Computed values

Crystal	Space group	System	Method	Remark	Result
production of SH⁻ plus La(SH)2 by dissociative attachment of a free electron to vapor-phase La(SH)3	-	-	r2SCAN-D4//ωB97X-D3(BJ)	not checked against measurements	thermochemical threshold energy at 0 K 1.76 eV
Ni adatom on Ta(110)	-	-	r2SCAN+rVV10	-	distance to the nearest Ta atom (at the easiest hop's saddle) 2.37 Å; height above the clean surface's outermost atom (at the easiest hop's saddle) 1.80 Å; Bader charge (at the easiest hop's saddle) -0.62 e; magnitude of its Hirshfeld spin moment (at the easiest hop's saddle) 0.00 μB
reaction Pt(MeCp)(CH2)(CH3)2* → Pt(MeCp)(CH3)2* + CH2* on Si-terminated PtSi(011) (axes b < a < c)	-	-	optB88-vdW//rev-vdW-DF2	the same calculation in rev-vdW-DF2 missed its lab check; the barrier may be far too high, as the path may not begin at the reactant's lowest pose	activation barrier from the adsorbed reactant 1.25 eV
gas-phase reaction Si(SiH3)F3 → Si(SiH3)F2 + F	-	-	PBE0-D3(BJ)	-	bond dissociation enthalpy at 298 K 637.1 kJ/mol; reaction entropy at 298 K and 1 bar 156 J/(mol K)
amorphous In-Zn oxide (In:Zn = 1:1)	-	In atom (bonded to 5 O; 3.19 Å from the defect) at an O vacancy (charge 0; the missing O was bonded to 2 In and 1 Zn; nearest metals Zn at 1.7 Å, In at 1.7 Å, In at 2.1 Å, In at 3.2 Å and In at 3.4 Å)	r2SCAN	such values missed their lab check, which had only other elements; a learned potential made the glass	quadrupole coupling C_Q of ¹¹⁵In 270 MHz; field-gradient asymmetry η 0.71
gas-phase ion-pair formation e⁻ + GaH(NMe3) → GaH⁻ + NMe3⁺ + e⁻	-	-	CCSD(T)//ωB97X-D3(BJ)	not checked against measurements	thermochemical threshold energy at 0 K 8.33 eV
OH-terminated 4H-SiC(0001) (one OH per surface Si atom)	-	band of the Si-C stretch of CH3 bonded to Si (mixed with the rock of CH3 bonded to Si; 2 modes per cell) at the reacting site after the step O-H* + SiMe3(NMe2) → O-SiMe3* + HNMe2, 1.0 nm² cell	PBEsol	not checked against measurements; an idealized termination; the product may have lower forms	infrared intensity (per cell, field normal to the surface) 0.2 km/mol
third transition state in the aqueous cleavage of the B-O bond of B(OH)2-OPO(OH)2 (a cluster model of borophosphosilicate glass) by water (helped by H3PO4)	-	3 further explicit waters, etchant at 1 mol/L, associative path; at this point: B-O breaks	ωB97M-V/SMD//B3LYP-D4	-	B-O Wiberg bond order (bond to the leaving group) 0.35; intrinsic atomic orbital charge on the central B 0.92 e; intrinsic atomic orbital charge on the leaving O -0.92 e
O in place of one Ru atom in the top plane of the Ru(10-11) surface	-	O relaxes off the site	rev-vdW-DF2	this method missed its lab check on pure metals	substitution energy (O taken from gaseous H2O minus H2, Ru returned to solid Ru) 0.49 eV; segregation energy (from the like site 4.4 Å deep, negative if this site is favored) -3.29 eV
H-containing amorphous SiOCN (11 at.% H, simulated as Si40O40N18C10H14)	-	reaction Si-C + H2 → Si-H + H-C of one molecule with one Si-C bond, at one 1.93 Å bond picked as typical, with the attacked Si bonded to 1 O, 1 N and 2 C, and the leaving C to 4 Si at angles of 102°, 107° and 113° to the bond	rev-vdW-DF2 on r2SCAN+rVV10 geometries	not checked against measurements; the glass is a bond-switching model	energy of the molecule beside the bond before it reacts (relative to the free gas and the empty glass) 1.77 eV
amorphous In-Ga oxide (In:Ga = 3:1)	-	O atom (neighbours In at 1.99 Å (which has 4 O), In at 2.05 Å (5 O), In at 2.13 Å (6 O); 2.01 Å from the defect) at an O vacancy (charge +2; the missing O was bonded to 3 In; nearest metals In at 2.2 Å, In at 2.3 Å, In at 2.3 Å, In at 3.6 Å and In at 3.6 Å)	LAK on r2SCAN geometries	such values missed their lab check; a learned potential made the glass	quadrupole coupling C_Q of ¹⁷O 5.21 MHz; field-gradient asymmetry η 0.41
low-density a-InGaZnO4 model with ρ = 5.53 g·cm⁻³	-	O vacancy (charge +1; the missing O was bonded to 2 In, 1 Ga and 1 Zn; nearest metals Zn at 1.7 Å, Ga at 1.9 Å, In at 2.3 Å, In at 2.7 Å and Zn at 3.8 Å)	HSE06 on r2SCAN geometries	not checked against measurements; a learned potential made the glass; this form is never the stable one in HSE06	standard deviation of the whole ESR pattern from In, Ga and H hyperfine splittings 11.0 mT; standard deviation of the whole ESR pattern from In, Ga and H hyperfine splittings (without the nucleus that adds most) 8.1 mT; participation ratio of the spin (as a share of a cell of about 170 atoms) 0.043
C substituting for Si close to the interface of SiO2 with the polar 4H-SiC surfaces	-	3.8 Å into the 4H-SiC from interface 2, the C face, (000-1), of 4H-SiC against SiO2, at a site bonded to 4 C	TASK	one site in one model; shallow levels aren't counted	stable charge across the gap of 4H-SiC 0.00 e
Nb5Sb4	I4/m, No. 87	r2SCAN structure	r2SCAN with spin–orbit coupling	-	mean Fermi velocity 3.58 ×10⁵ m/s
amorphous Ta2O5 with 4.7 OH per nm²	-	reaction C5H13O3Si* + H2 → C5H14O3Si + H* at a full inhibitor layer of trimethoxy(propyl)silane (bound by Si(nPr)(OMe)3 + H* → SiC5H13O2* + CH4O; 1.6 per nm²), 1.27 nm² cell, gas at 10 Pa	transition-state theory on optB88-vdW//r2SCAN+rVV10	r2SCAN+rVV10 missed its lab check on layers' densities and losses; one patch of a glass that a learned potential made; the loss may only thin the layer; the slab has a lower form; with estimated vibrations	log10 of the net rate per site in s⁻¹, ignoring competing reactions (150 °C) -28.5; log10 of the net rate per site in s⁻¹, ignoring competing reactions (250 °C) -21.2; log10 of the net rate per site in s⁻¹, ignoring competing reactions (350 °C) -16.2; log10 of the net rate per site in s⁻¹, ignoring competing reactions (450 °C) -12.7
Mo thermal ALD on Mo(110) with MoO2Cl2 as the precursor and SiH(CH3)3 as the co-reactant	-	doses: 10 Pa for 2 s then 100 Pa for 10 s, with 5 s purges	a mean-field microkinetic model on r2SCAN+rVV10//rev-vdW-DF2 (worse than guessing on published processes)	this model missed its lab check; some by-products' volatility is assumed; saturation is unsure, as dense layers rebuild the surface; no growth of Mo, with solid C favoured; that may be false, as this functional puts deposition too far uphill	net Mo growth per cycle (100 °C) 0.00 atoms/nm²; net Mo growth per cycle (200 °C) 0.00 atoms/nm²; net Mo growth per cycle (300 °C) 0.00 atoms/nm²